Ba2LaPd4Sn3 (C222), Sr-for-Ba substitution (SrBa), 1 in every 6 substituted by HSE06 => density of states within about 0.4 eV of the Fermi level 0.464 states/eV per atom
HfTiNbSi6 (Imm2), (110) surface, 9.1 Å film by r2SCAN+SOC => work function 3.87 eV
IrO2 (P42/mnm), Li substituting for Ir, 1 in 8 by HSE06 => substitution energy -0.32 eV
Li2ZnSiSeSTe2 (P1) by HSE06 => formation energy -0.81 eV/atom
CoZnSn (Ama2) by r²SCAN (remark: doubtful: a missing or small moment may come from starting with too little spin, or none) => formation energy 0.06 eV/atom
Zr4GeC2S(11-20) surface (P-6m2), 5.0 Å thick by r²SCAN => density of states within about 0.2 eV of the Fermi level 0.502 states/eV per atom
Sc3InGaN5 (R3m), Sn-for-In substitution (SnIn), 1 in every 4 substituted by r²SCAN => lattice constant a 3.170 Å, lattice constant c 38.60 Å, mean distance from the doped site to its 6 nearest neighbours 2.224 Å, change in volume per atom -0.266 %
BeZnS2, thin (010)-oriented layer, approximately 12 Å in thickness, {10-10}-oriented in the parent hexagonal frame, selenium in place of the outermost sulfur by HSE06 => electron affinity 2.50 eV
Bi2Si3O9 (P63/m), Be-for-Bi substitution (BeBi), 1 in every 4 substituted by SevenNet-0+D3(BJ) (machine-learned potential) => substitution energy 0.38 eV
La2RhPtP2 (P3m1), neutral La vacancy (VLa), 54-atom supercell, referenced to the pure elements by r²SCAN => formation energy 5.01 eV
Zr2Mo2SiGe (P21/m) by r2SCAN+SOC => density of states within about 0.4 eV of the Fermi level 0.435 states/eV per atom
FeCuO3 (R-3) by r²SCAN (remark: not the ground state) => lattice constant a 4.845 Å, lattice constant c 13.71 Å
Ti2Ir6B (P4/mmm), neutral Ir vacancy (13-fold site), 36-atom cell, from the pure elements by HSE06 (remark: doubtful: it includes the strain energy of another functional's geometry) => formation energy 1.76 eV
MoIr2Co (Cmcm) by r²SCAN => lattice constant a 5.403 Å, lattice constant b 9.296 Å, lattice constant c 4.276 Å
NiGa4Al (I4/mcm), In-for-Ga substitution (InGa), 1 in every 16 substituted by PBEsol (remark: doubtful) => density of states within about 0.4 eV of the Fermi level 0.232 states/eV per atom
BaRuIn3 (R-3m), Pt-for-Ru substitution (PtRu), 1 in every 7 substituted by HSE06 => substitution energy -0.81 eV